DFT results

PBEsol on r2SCAN geometries predicts that Sc on Ta's site in Ta2N (space group P-31m) (rich limits set by the pure elements or spontaneous vacancies, ignoring other compounds) (remark: not checked against measurements) has a solution energy (Ta-rich, Sc from bulk Sc) of -0.81 eV and a solution energy (N-rich, Sc from bulk Sc) of -2.40 eV.

LAK ΔSCF on r2SCAN geometries gives a Ti atom (bonded to 4 N at 2.05 to 2.13 Å and 2 O at 2.14 to 2.21 Å; bonded to the added N; in the electrode's outer plane that the polarization points towards) at interstitial N (1.5 Å outside the electrode's outer plane that the polarization points towards) in a stack of orthorhombic Hf0.5Zr0.5O2 between TiN(111) electrodes with 5.6 more O per nm² (remark: atoms' shifts narrowly missed their lab check; one small model of the interface; the oxide has a head-to-head domain wall; includes a wider rearrangement of the stack) a core-level Ti 2p binding-energy shift (relative to the same atom without the defect) of 0.01 eV.

r2SCAN+rVV10 predicts that the reaction Al-O + HBr → Al-Br + H-O of one molecule with one Al-O bond in a-Al2SiO5 (at one Al–O bond of 2.09 Å, chosen for a low-energy transition state, attacked Al 5-coordinate in O, leaving O bonded to 1 Si and 2 Al at 92° and 132° to the bond, post-reaction structure) (remark: a learned potential made the glass) has a distance from the attacked Al to the leaving O of 2.76 Å, a distance from the attacked Al to the molecule's Br of 2.41 Å, a distance from the molecule's Br to the transferred H of 2.23 Å and a distance from the leaving O to the transferred H of 1.00 Å.

r2SCAN with HSE06 band edges gives Pt_i in zinc-blende AlP (chemical potentials referenced to the elemental phases) (remark: a lower state may be missing; not checked against measurements) a formation energy with Fermi level in mid gap of 1.37 eV and a most stable charge with Fermi level in mid gap of 0.00 e.

r2SCAN on HSE06 geometries predicts that the N_O–Ga_Al pair in α-Al2O3 (charge +2, spin 1/2, about C1 symmetry, nucleus: Al with 5 O at 1.84 to 1.96 Å and 1 N at 2.10 Å, 2.1 Å from the atom with the most spin) (remark: the isotropic part lacks core polarization) has an isotropic ²⁷Al hyperfine coupling a of -15.7 MHz and an axial ²⁷Al hyperfine coupling b (A∥ = a + 2b) of 2.05 MHz.

TASK gives an O vacancy near the interface of SiO2 on Si3N4 (model 2) (2.2 Å into the amorphous SiO2 from interface 1, at a site bonded to 2 Si) (remark: one site in one model; one charge is only metastable; the same calculation in HSE06 missed its lab check) a transition level above valence band of amorphous Si3N4 (+2/+1) of -0.28 eV, a transition level above valence band of amorphous Si3N4 (+2/0) of -0.47 eV and a transition level above valence band of amorphous Si3N4 (+1/0) of -0.66 eV.

ωB97X-D3(BJ) predicts that the gas-phase abstraction Mo((CH3)3CN)2Cl2 + CH3 → Mo((CH3)3CN)2Cl + CH3Cl has a Hirshfeld charge on the Mo in the first product of 0.64 e, a C-Cl distance (new bond in the second product) of 1.77 Å, a C-Cl Mayer bond order (new bond in the second product) of 0.97 and a Hirshfeld charge on the C in the second product of -0.08 e.

harmonic transition-state theory on optB88-vdW//rev-vdW-DF2 predicts that WOCl4* dissociation to WOCl3* + Cl* on the (112) face of Si-terminated tetragonal WSi2 carrying 4.8 CH3 per nm² (surface cell area 1.24 nm²) (remark: the same calculation in rev-vdW-DF2 missed its lab check on clean surfaces' barriers; the surface itself rearranges; the layer rearranges into a higher form than its reference, and a lower one may exist; DFT didn't follow the whole path; may be too fast, as any rise to the separated fragments isn't counted) has a log10 of the reaction probability per collision from the gas (300 °C, if the layer doesn't block it) of -9.6.

r2SCAN gives an In atom (bonded to 5 O at 2.08 to 2.21 Å) in a-In–Ga–Zn–O with cation ratio In:Ga:Zn = 10:1:1 (defect-free, melt-quenched sample 7) (remark: such values missed their lab check, which had only other elements; a learned potential made the glass) a quadrupole coupling C_Q of ¹¹⁵In of -184 MHz and a field-gradient asymmetry η of 0.66.

PBEsol predicts that Ca/Mo co-substituted Pca2₁ HfO2 (Ca on 3.12% of cation sites, Mo on 3.12% of cation sites) (unstressed, disorder represented by a single Hf30CaMoO64 quasirandom cell) (remark: not checked against measurements) has a lattice constant a of 5.234 Å, a lattice constant b of 5.022 Å and a lattice constant c of 5.050 Å.

HSE06 gives interstitial O near the Si2N2O/Si(001) interface (on the a-Si2N2O side, 2.6 Å from interface 2, bonds to Si: 3 at charge 0, 3 at charge -2) (remark: one site in one model; shallow levels aren't counted) a stable charge across the gap of Si of 0.00 e.

HISS gives B on N's site in BN (space group F-43m) (net spin 2 μB at charge 0 and 1 μB at charge -1) (remark: the spin is unsure; such values missed their lab check) a relaxation energy (charge 0, from the geometry of charge -1) of 0.81 eV, a Huang Rhys factor (charge 0, from the geometry of charge -1) of 7.1, an effective phonon energy (charge 0, along the 0/-1 configuration coordinate) of 107 meV, a relaxation energy (charge -1, from the geometry of charge 0) of 0.88 eV, a Huang Rhys factor (charge -1, from the geometry of charge 0) of 7.0 and an effective phonon energy (charge -1, along the 0/-1 configuration coordinate) of 121 meV.

r2SCAN on HSE06 geometries gives the Nb_Hf–Al_Hf pair in monoclinic HfO2 (space group P21/c) (charge +1, spin 1/2, about C1 symmetry, nucleus: Nb with 7 O at 1.94 to 2.27 Å, part of the defect, 4.04 Å from the atom with the most spin) (remark: transition-metal guests' couplings missed their lab check; a lower, rearranged state exists; in a test radical the isotropic part was over 25% off the all-electron value) an isotropic ⁹³Nb hyperfine coupling a of 0.87 MHz and an axial ⁹³Nb hyperfine coupling b (A∥ = a + 2b) of 0.35 MHz.

HSE06 ΔSCF on r2SCAN+rVV10 geometries predicts that a surface Si atom (bonded to 3 N, and to Ru of the adsorbate; 0.5 Å above the adsorbate-free surface's top heavy atom) beside intact adsorbed RuCp2 on clean β-Si3N4(10-10) surface (surface concentration Γ = 0.76 nm⁻²) (remark: its lab check passed, but had no case like this) has a core-level Si 2p3/2 binding energy (from the vacuum level of the adsorbate-free surface, calibrated to one measured line) of 107.55 eV and a core-level Si 2p3/2 binding-energy shift (relative to the substrate's own line) of 0.12 eV.

r2SCAN on r2SCAN+rVV10 geometries predicts that an O atom (bonded to C; one of 2 alike) of intact adsorbed dicobalt hexacarbonyl tert-butylacetylene on bare Ru(0001) (coverage 0.63 per nm²) (remark: partly dissociated, with a bond stretched by over 18%; a charge-transfer final state, so the main line may lie higher) has a Bader charge of O (with the core hole, counting its charge) of -0.71 e and an adsorbate's gain of Bader electrons with the core hole (which overstates the charge transfer) of 0.89.

PBEsol gives tetragonal (P42/nmc) Hf0.5Zr0.5O2 with Al on 6.25% of the cation sites and P on 6.25% of the cation sites (stress-free, one quasi-random Hf14Zr14Al2P2O64 cell) (remark: the same calculation in r2SCAN+rVV10 missed its lab check; the tetragonal cell is distorted, and is tetragonal only on average) an energy relative to the polar Pca21 phase of -93.3 meV per formula unit.

r2SCAN+rVV10 gives the reaction Si-O + HBr → Si-Br + H-O of one molecule with one Si-O bond in SiOCN (amorphous, 11 at% H, model formula Si40O40N18C10H14) (site selected as typical, Si–O distance 1.62 Å, first shell of 3 O and 1 N for the attacked Si and 2 Si for the leaving O, Si–O–Si = 120°) (remark: the glass is a bond-switching model; the highest of 2 saddles; the attacked bond doesn't fully break; the search may have missed a lower form) a calculated gap of the cell at Γ (at the transition state) of 4.84 eV.

r2SCAN gives a Ga atom (bonded to 5 O; 2.54 Å from the defect) at an O vacancy holding one H (charge +1; as H on metal; the missing O was bonded to 2 In and 2 Ga; nearest metals Ga at 1.9 Å, In at 2.3 Å, Ga at 2.5 Å, In at 2.8 Å and Ga at 3.6 Å) in a-In–Ga–Zn–O with cation ratio In:Ga:Zn = 2:3:1 (remark: such values missed their lab check; a learned potential made the glass) a quadrupole coupling C_Q of ⁷¹Ga of 23.7 MHz and a field-gradient asymmetry η of 0.31.

LC-ωPBE-D3(BJ)/SMD//B3LYP-D4 with no outer waters predicts that the aqueous conversion of [V(C2H4O2)(OH)(H2O)4]²⁺ (octahedral, triplet, ligand bound by 1 carboxyl O, protonated at carboxyl O) to [V(C2H3O2)(H2O)5]²⁺ (octahedral, triplet, ligand bound by 1 carboxyl O) (balanced by liquid water; ligand, in any protonation state: acetate) (remark: not checked against measurements) has a standard Gibbs energy change at 25 °C of 5.9 kJ/mol.

r2SCAN+rVV10 predicts that the band of the bend of IrH bonded to 9 Ir (the higher in wavenumber of 2 such; one mode per cell) at the reacting site before the step Et* + H* → C2H6 (earlier: C2H6 dissociates at a bond to H) on bare Ir(111) (1.0 nm² cell) (remark: not checked against measurements) has an infrared intensity (per cell, field normal to the surface) of 0.0 km/mol.

r2SCAN+rVV10 predicts that initially unpassivated rhodium (100) surface with bromine adsorbed to an areal density of 0.9 atoms/nm² (1.15 nm² surface cell) (remark: from a provisional projection; its electronic state is in doubt) has a mean Br-Rh ICOHP (added Br bonded to 4 Rh) of -1.49 eV and a mean Br-Rh bond order ICOBI (added Br bonded to 4 Rh) of 0.23.

DD-PBE0 on HSE06 geometries gives Al on C's site next to O on C's site in C (space group Fd-3m) (charge -2, spin 1/2, about C1 symmetry, nucleus: Al with 1 O at 1.64 Å and 4 C at 1.81 to 2.21 Å, part of the defect, 2.5 Å from the atom with the most spin) (remark: the isotropic part lacks core polarization) an isotropic ²⁷Al hyperfine coupling a of -7.87 MHz and an axial ²⁷Al hyperfine coupling b (A∥ = a + 2b) of 1.45 MHz.

r2SCAN predicts that polar Pca2₁ Hf0.5Zr0.5O2 containing Sr on 3.12% of cation sites together with compensating O-site vacancies on 1.56% of O sites (biaxially strained (0%) (001) film, single Zr16Hf15SrO63 SQS, coherent polarization reversal through the tetragonal structure) (remark: not checked against measurements) has a switching barrier of 57.5 meV per formula unit, an energy of the reversed state relative to the start, with the dopants left in place of 27.7 meV per formula unit and a spontaneous polarization (half the charge switched along c) of 46.8 μC/cm².

HSE06 predicts that interstitial H near the interface of SiO2 on relaxed Si0.5Ge0.5(001) (1.0 Å into the amorphous SiO2 from interface 2, bonded to 1 Ge + 1 Si at charge +1, bonded to 1 Si at charge -1) (remark: one site in one model; this method missed its lab check) has an isotropic Ge-73 hyperfine coupling of the atom with the most spin (charge state 0) of -92.9 MHz.